Simulation summary

Within r²SCAN, P at the coincidence boundary between Cu (111) and hexagonal wurtzite AlN (000-1) terminated by N (substitutional on Cu (0.9 Å from the interface plane, one solute per 0.72 nm²), 13:9 commensurate cells, misorientation 13.9°, AlN strains -2.2% and -2.2%) (remark: not checked against measurements; an idealized interface, with no sites tried inside the AlN; the cell's two interfaces act on each other across the thin layer) is found to have a segregation energy from a substitutional site in bulk Cu (negative if bound) of -0.44 eV.
Within PBEsol, gallium at the Σ5 (001) twist grain boundary in face-centered cubic copper (0.64 nm² per solute atom) (remark: the same calculation in r2SCAN missed its lab check) is found to have a segregation energy from a substitutional site in bulk Cu (negative if bound) (most stable site) of -0.15 eV.
Br at the Cu(111)/Ru(0001) coincidence interface (substitutional solute, most open Cu site, 0.72 nm² of interface per solute atom, 13:12 commensurate surface cells, in-plane rotation 16.1°, ruthenium strained -2.7% and -2.7%) was studied in r²SCAN (remark: not checked against measurements; an idealized interface, with no sites tried inside the Ru), where its segregation energy from a substitutional site in bulk Cu (negative if bound) equals -0.43 eV.
V at the Cu/TaN coincidence phase boundary, (111) plane of Cu against the N-terminated (0001) plane of WC-type TaN (solute at the most open of the Cu sites, 0.66 nm² of interface per solute, matching 4:3 surface unit cells, rotated 30°, TaN at -0.6% and -0.6% strain) was studied in r²SCAN (remark: not checked against measurements; an idealized interface, with no sites tried inside the TaN; the two sides sheared, so it depends on the coverage), where its segregation energy from a substitutional site in bulk Cu (negative if bound) equals 0.01 eV.